First-principles data

We ran r²SCAN on CuZn<sub>2</sub>AlS<sub>4</sub> (I-42m, no. 121) (remark: signs depend on the cell's orientation) and found that its piezoelectric charge constant (d<sub>14</sub>) is -3.1 pC/N and its piezoelectric charge constant (d<sub>36</sub>) is -2.6 pC/N.
When YIn(PO<sub>4</sub>)<sub>2</sub> (I-4m2, no. 119) is calculated with r²SCAN (remark: signs depend on the cell's orientation), the piezoelectric charge constant (d<sub>15</sub>) is 2.8 pC/N and the piezoelectric charge constant (d<sub>31</sub>) is 0.2 pC/N.
When defect chalcopyrite HgGa<sub>2</sub>S<sub>4</sub> (I-4, no. 82) is calculated with r²SCAN (remark: signs depend on the cell's orientation), the piezoelectric charge constant (d<sub>14</sub>) is 9.0 pC/N, the piezoelectric charge constant (d<sub>15</sub>) is -6.3 pC/N, the piezoelectric charge constant (d<sub>31</sub>) is -4.3 pC/N and the piezoelectric charge constant (d<sub>36</sub>) is 8.5 pC/N.
When KLaP<sub>4</sub>O<sub>12</sub> (P2<sub>1</sub>, no. 4) is calculated with r²SCAN (remark: signs depend on the cell's orientation), the piezoelectric charge constant (d<sub>14</sub>) is 4.5 pC/N, the piezoelectric charge constant (d<sub>16</sub>) is -0.6 pC/N, the piezoelectric charge constant (d<sub>21</sub>) is 2.2 pC/N, the piezoelectric charge constant (d<sub>22</sub>) is 5.0 pC/N, the piezoelectric charge constant (d<sub>23</sub>) is -2.4 pC/N and the piezoelectric charge constant (d<sub>25</sub>) is 3.5 pC/N.
When TlBiP<sub>2</sub>S<sub>6</sub> (P2<sub>1</sub>, no. 4) is calculated with r²SCAN (remark: signs depend on the cell's orientation), the piezoelectric charge constant (d<sub>14</sub>) is -11.0 pC/N, the piezoelectric charge constant (d<sub>16</sub>) is 48.0 pC/N, the piezoelectric charge constant (d<sub>21</sub>) is 10.2 pC/N, the piezoelectric charge constant (d<sub>22</sub>) is 74.7 pC/N, the piezoelectric charge constant (d<sub>23</sub>) is -35.0 pC/N and the piezoelectric charge constant (d<sub>25</sub>) is 3.0 pC/N.
We ran r²SCAN on Ca<sub>8</sub>N<sub>4</sub>Se (F-43m, no. 216) (remark: signs depend on the cell's orientation) and found that its piezoelectric charge constant (d<sub>14</sub>) is -24.8 pC/N.
When Mg<sub>2</sub>Cd<sub>2</sub>TeSe<sub>3</sub> (C2, no. 5) is calculated with r²SCAN+rVV10 and r²SCAN (remark: signs depend on the cell's orientation), the piezoelectric charge constant (d<sub>34</sub>) is -8.1 pC/N and the piezoelectric charge constant (d<sub>36</sub>) is -5.4 pC/N.
We ran r²SCAN+rVV10 and r²SCAN on Sr<sub>2</sub>MgSbAs (Cmc2<sub>1</sub>, no. 36) (remark: signs depend on the cell's orientation) and found that its piezoelectric charge constant (d<sub>15</sub>) is 1.0 pC/N, its piezoelectric charge constant (d<sub>24</sub>) is -18.8 pC/N, its piezoelectric charge constant (d<sub>31</sub>) is 3.3 pC/N, its piezoelectric charge constant (d<sub>32</sub>) is -9.0 pC/N and its piezoelectric charge constant (d<sub>33</sub>) is 4.3 pC/N.